Compound	Symmetry	System	Functional	Remark	Result
clean monoclinic ZrO2(-111) slab	-	surface Zr atom (bonded to 6 O, and to N of the adsorbate; 1.0 Å below the adsorbate-free surface's top heavy atom; one of 3 alike) beside the adsorbed product of the step Hf(NEtMe)4 → Hf(NEtMe)3* + NEtMe*, surface concentration Γ = 0.75 nm⁻²	r2SCAN ΔSCF on r2SCAN+rVV10 geometries	its lab check passed, but had no case like this; the product may have lower forms; less sure for a transition metal in a compound	zirconium 3d5/2 core-electron binding energy shift (ΔCEBE) from the same level in the substrate -0.08 eV; Zr 3d5/2 initial-state shift vs. the substrate line -0.02 eV; Zr 3d5/2 core-level shift from the substrate line (final-state part only) -0.06 eV
diamond cubic Si	Fd-3m	C on Si's site next to interstitial C, charge 0, spin 1, about D2d symmetry, nucleus: Si with 4 Si at 2.35 to 2.36 Å, 9.24 Å from the atom with the most spin, mean of 8 alike	DFT-HSE06	-	∫(ρ↑ − ρ↓) dV over the atom's Voronoi cell 0.003 electrons; site-projected net spin of s character (PAW sphere) 0.001 electrons
amorphous HfO2 with 6.7 OH/nm²	-	HCOOH adsorbed, 10 Pa gas pressure, 1.19 nm² cell	transition-state theory on r2SCAN+rVV10	not checked against measurements; one patch of a glass that a learned potential made	log10 of the equilibrium site occupancy (fraction of sites) by the intact molecule at 250 °C, neglecting reactions -1.3
tetragonal (P42/nmc) ZrO2 with La on 3.12% of the cation sites and F on 1.56% of the anion sites	-	stress-free, one quasi-random Zr31LaO63F cell	DFT-r2SCAN	not checked against measurements	shortest lattice parameter of the pseudocubic cell 5.114 Å; intermediate edge length of the pseudocubic cell 5.117 Å; longest edge of the pseudocubic cell 5.250 Å
geminal-silanol-terminated α-quartz SiO2(0001) (9.7 OH nm⁻²)	-	etch step (*O)SiF3 + HCl(g) + H2O(g) → *OH + H2O(g) + SiClF3(g) (HCl breaking the last Si-O back bond, with H2O as the proton's relay; once the site has reacted with 1 HF), A_cell = 1.44 nm²	HSE06-D3(BJ)//r2SCAN+rVV10 with a ωB97M-V cluster correction	not checked against measurements	reaction energy from separated reactants to separated products 0.77 eV; relative energy of the adsorbed product state (separated reactants = 0) -0.53 eV
the gas-phase ion-pair formation e⁻ + InH(NH3) → InH⁻ + NH3⁺ + e⁻	-	-	CCSD(T)//ωB97X-D3(BJ)	not checked against measurements	0 K thermochemical limit for the reaction 10.19 eV
an isolated pair of neutral Cd and Xe atoms	-	lowest electronic state found, classical scattering by the repulsive part of the potential, by centre-of-mass energy	scalar-relativistic PBE0	not checked against measurements	transport cross section at 100 eV 5.68 Å²; transport cross section at 300 eV 3.65 Å²; transport cross section at 1000 eV 2.08 Å²; transport cross section at 3000 eV 1.12 Å²
SiO2 on Si0.75Ge0.25(001) strained to Si	-	Si atom (bonded to 4 O at 1.59 to 1.73 Å; 2.4 Å from the defect's centre; 1.5 Å into the amorphous SiO2 from the interface) at interstitial H (charge +1; 1.4 Å into the amorphous SiO2 from the interface) in a stack	r2SCAN ΔSCF on HSE06 geometries	atoms' shifts narrowly missed their lab check; one small model of the interface; the alloy is an ordered stand-in; the frozen core made Si's shifts 12% too large in test molecules; includes this model's interface dipole	Si 2p XPS peak shift towards higher binding energy from the mean peak position inside defect-free Si0.75Ge0.25 5.13 eV
reaction Ru(PhEt)(chd)(g) → Ru(s) + 5/6 cyclo[C(CHCH2)CHCHCHCHCH](g) + C6H6(g) + 4/3 CH4(g)	-	PhEt: ethylbenzene, chd: 1,3-cyclohexadiene	r2SCAN+rVV10//rev-vdW-DF2	this method missed its lab check, putting depositions too far uphill	electronic energy of reaction -0.96 eV; reaction Gibbs energy at 200 °C with all gaseous species at partial pressures of 1 bar -2.77 eV; reaction Gibbs energy at 300 °C with all gaseous species at partial pressures of 1 bar -3.12 eV; reaction Gibbs energy at 400 °C with all gaseous species at partial pressures of 1 bar -3.46 eV
MoO2I2* + Si* → MoO2I* + SiI* step on the (110) surface of Mo	-	-	harmonic transition-state theory on optB88-vdW//rev-vdW-DF2	the same calculation in rev-vdW-DF2 missed its lab check on barriers; a bond is so stretched that an adsorbate may be little more than its pieces	log10 of the backward rate constant in site⁻¹ s⁻¹ at 300 °C and unit coverages 8.5
CH3N(CH2)CHCH(CH3)O adsorbed on Si-terminated NiSi2(111)	-	-	optB88-vdW//rev-vdW-DF2	the same calculation in rev-vdW-DF2 missed its lab check	E_f (vs. CH4(g), NH3(g), H2O(g), H2(g)) 3.39 eV
thermal ALD of Ir on Ir(111) from Ir(CH2CHCHCH2)Cp, then O3, then H2	-	doses: 10 Pa for 2 s then 100 Pa for 10 s then 100 Pa for 10 s, with 5 s purges	a mean-field microkinetic model on rev-vdW-DF2 (worse than guessing on published processes)	this model missed its lab check; the model has no sink for the precursor's carbon, so any that stays limits growth; self-limited growth, with solid C favoured; not yet steady	net Ir gain per ALD cycle at a substrate temperature of 100 °C 0.17 atoms/nm²